DFT results

r2SCAN+rVV10 predicts that NiGa2Te4 in No. 164 has a shear modulus of 20 GPa and a Young's modulus of 50 GPa.
the study of a defect (r2SCAN+rVV10, against HSE06's band edges) predicts that Ga on P's site in AgP15 in P-1 has a defect's formation energy in mid-gap, under the growth that favours it of 1.40 eV.
r2SCAN predicts that a BaMg2Au3(21-30) slab in No. 191 (remark: perhaps lowered by a distortion) has a surface energy of 0.64 J/m².
r2SCAN+rVV10 predicts that YCI in No. 12 has a formation energy of -1.05 eV per atom.
r2SCAN predicts that a cubic spinel ZnIn2O4(310) slab (remark: may be polar) has a surface energy of 1.34 J/m².
r2SCAN gives Bi14MoO24 in No. 1 a magnetic moment of 0.00 μB per atom.
r2SCAN, from the Fermi surface predicts that fluorite-type CoSi2 in No. 225 has a mean plasma frequency of 6.54 eV. Measurements on it find a plasma energy of 5.8 eV (optical).
HSE06 gives AgAlTeS in No. 9 a calculated least direct gap of 2.40 eV and a calculated band gap with spin-orbit coupling of 2.33 eV.
r2SCAN predicts that Cu2In2SeS3 in C2 has a formation energy of -0.62 eV per atom.
r2SCAN+rVV10 gives AgGa15Bi8P8 in No. 5 a magnetic moment of 0.00 μB per atom.
DD-RSH-CAM with spin-orbit coupling predicts that MgTa2N4 in No. 63 has a calculated excess of the least direct gap over the band gap by DD-RSH-CAM of 0.55 eV.
r2SCAN gives interstitial Se in TaNb4C4 in I4/m a change of the cell's net moment with one Se atom added of 0.00 μB.
r2SCAN+rVV10 predicts that La2Y2O in P4/mmm has a density of 5.91 g/cm³, an energy above competing phases of 49 meV/atom, a cohesive energy of 5.26 eV/atom and a states at Fermi level of 0.72 per eV per atom.
PBEsol gives ordered Hg0.5Zn0.5Te in No. 115 a volume of 31.0 Å³ per atom.
r2SCAN gives K2MgSnO4 in I-4 a formation energy of -2.03 eV per atom.
r2SCAN+rVV10 predicts that TlNb12Te16 in P-3 has a volume of 25.2 Å³ per atom.
r2SCAN predicts that CuHgInTe3 in Cm has a volume of 32.0 Å³ per atom.
HSE06 predicts that Ca16PtSi7O32 in No. 1 has a calculated band gap of 2.31 eV.
r2SCAN+rVV10 predicts that La7In3 in No. 65 (remark: the magnetic order is undecided) has a largest atomic moment of 0.05 μB, a magnetisation of 0.02 T, a size of the spin polarisation at Fermi level of 5 % and a lead of parallel spins over the best other order of 1 meV per magnetic atom.
r2SCAN predicts that CdTi3N2 in No. 194 has a density of 6.19 g/cm³, an energy above competing phases of 20 meV/atom, a cohesive energy of 5.50 eV/atom and a states at Fermi level of 0.29 per eV per atom.
r2SCAN predicts that Hf2Sn in Pnma has a magnetic moment of 0.00 μB per atom.
optB86b-vdW predicts that Nb2Se in No. 129 has a magnetic moment of 0.00 μB per atom.
r2SCAN+rVV10 predicts that Ba(SCN)2 in No. 15 has a shear modulus of 10 GPa and a Young's modulus of 26 GPa.
r2SCAN predicts that the (100) surface of LiBaN in P42/mmc has a work function of 1.64 eV.
r2SCAN predicts that ScNiBN in No. 129 has a bulk modulus of 213 GPa.
r2SCAN predicts that a Ca2Ni9Ga(010) slab in No. 65 has a surface energy of 1.62 J/m².
r2SCAN predicts that a neutral vacant O site (Va_O) in CaCu6O8 in No. 225 has an energy of a vacancy of the most electronegative element of 2.10 eV and a change of the net moment by a vacancy of -3.39 μB.
the study of a defect (r2SCAN+rVV10, along one configuration coordinate) predicts that a Tl atom occupying a Zn lattice site (Tl_Zn) in ordered ZnTe0.8Se0.2 in No. 156 has a width of the defect's emission band at half its height, at 300 K of 0.31 eV and a defect's Huang-Rhys factor of 14.7.
HSE06 predicts that Sn4OF6 in No. 19 has a calculated band gap of 4.16 eV.
r2SCAN+rVV10 predicts that a He interstitial (He_i) in ordered Mg0.2Zn0.8Te in No. 156 has a binding energy of one added He atom of -0.32 eV, a volume that one added He atom takes up of 3.3 Å³ and a change of the cell's net moment with one He atom added of 0.00 μB.
r2SCANh gives Ag2HgGeTe4 in No. 82 a magnetic moment of 0.00 μB per atom.
r2SCAN gives La2MgAl7 in P-4m2 a density of 3.73 g/cm³, an energy above competing phases of 18 meV/atom, a cohesive energy of 3.84 eV/atom and a states at Fermi level of 0.58 per eV per atom.